Calculated properties

Calculations on carbon at the oxygen position complexed with germanium at the silicon position in α-quartz SiO2 (space group P3_221, trigonal) (charge -1, spin 1/2, about C1 symmetry, nucleus: O with 2 Si at 1.61 to 1.62 Å, 3.53 Å from the atom with the most spin) with hybrid DFT (HSE06) yield an isotropic ¹⁷O hyperfine coupling a of -3.18 MHz, an axial ¹⁷O hyperfine coupling b (A∥ = a + 2b) of -0.71 MHz, a quadrupole coupling eQVzz/h of ¹⁷O of -5.59 MHz, a field-gradient asymmetry η of 0.18, a net spin on the atom (in its Voronoi cell) of 0.009 electrons and a net p spin on the atom (in its PAW sphere) of 0.002 electrons.
Calculations on interstitial H next to interstitial N in monoclinic HfO2 (space group P21/c) (charge +1, spin 1/2, about C1 symmetry, nucleus: O with 4 Hf at 2.15 to 2.27 Å, 2.58 Å from the atom with the most spin) with PBEsol on HSE06 geometries (remark: this charge is never the stable one) yield an isotropic ¹⁷O hyperfine coupling a of -14.4 MHz, an axial ¹⁷O hyperfine coupling b (A∥ = a + 2b) of -7.23 MHz, a quadrupole coupling eQVzz/h of ¹⁷O of -0.69 MHz and a net spin on the atom (in its Voronoi cell) of 0.045 electrons.
With r²SCAN on HSE06 geometries, we obtain for indium at the aluminum position in α-Al2O3 (space group R-3c, rhombohedral) (charge -1, spin 1/2, about C3 symmetry, nucleus: O with 3 Al at 1.80 to 1.90 Å and 1 In at 2.10 Å, 2.1 Å from the atom with the most spin, mean of 3 alike) (remark: this charge is never the stable one; in a test radical the isotropic part was over 25% off the all-electron value) an isotropic ¹⁷O hyperfine coupling a of -147 MHz and an axial ¹⁷O hyperfine coupling b (A∥ = a + 2b) of -15.8 MHz.